[DFT-PBEsol] HfZr2TiO8 in P2/m, no. 10, under biaxial strain of +2% in the (001) plane: volume per atom = 12.2 Å^3/atom
[PBE+U] KCr3F10 in Fdd2, no. 43: volume per atom = 14.6 Å^3/atom
[PBE+D3(BJ)] ScBP2 in P-3m1, no. 164: volume per atom = 13.8 Å^3/atom
[DFT-PBEsol] CoCu in P-6m2, no. 187: ΔH_f = 0.16 eV/atom
[DFT-PBE] BaPbHf2O6 in P4/mmm, no. 123: volume per atom = 14.7 Å^3/atom
[AM05] WVCN in I-4m2: near-Fermi-level density of states (DOS, window half-width ≈ 0.2 eV) = 0.664 states/eV per atom, degree of spin polarisation around E_F = 4.01 %, largest single-site spin moment (m_max) = 0.311 Bohr magnetons
[DFT (r2SCAN)] BaAl2SnO6 in P4/mmm, no. 123: length of lattice vector a = 3.801 Å, length of lattice vector c = 7.379 Å, density ρ = 6.323 g/cm^3, average nearest-neighbour interatomic distance = 2.005 Å
[DFT-PBEsol] TaNbP2 in Pmm2, no. 25: ΔH_f = -1.05 eV/atom
[DFT-PBE] SiC in Cm, no. 8: near-Fermi-level density of states (DOS, window half-width ≈ 0.2 eV) = 0.139 states/eV per atom
[DFT-PBEsol] Ba2CuWO6 in Fm-3m, no. 225, +1.2% shear, axes [110] and [001]: net magnetic moment μ = 0.10 μB per atom
[DFT (LDA)] GeSb2S2Te2 in Imm2: calculated E_g = 0.00 eV
[DFT-PBEsol] NiBi in Fm-3m: calculated E_g = 0.00 eV; vs experiment: NiBi (B8_1, P63/mmc): band gap 0 eV (a metal, no gap)
[DFT-PBEsol] BaMgSe2 in R-3m, no. 166, under 6 GPa: volume per atom = 24.7 Å^3/atom
[DFT-PBEsol] MgBi2O5 in Cmcm, at 6 GPa: length of lattice vector a = 4.213 Å, cell length b = 10.49 Å, length of lattice vector c = 10.63 Å, density ρ = 7.383 g/cm^3, average nearest-neighbour interatomic distance = 2.090 Å, minimum distance from O to its nearest neighbors = 1.991 Å
[DFT-PBE] YbScSi2 in Amm2, no. 38, under biaxial strain of +1.5% in the (100) plane: maximum distance from Si to its first-shell neighbors = 2.429 Å, strain perpendicular to the (100) plane = -0.656 %
[rSCAN] VNbS4 in Cmmm, no. 65, under 8 GPa: near-Fermi-level density of states (DOS, window half-width ≈ 0.2 eV) = 0.582 states/eV per atom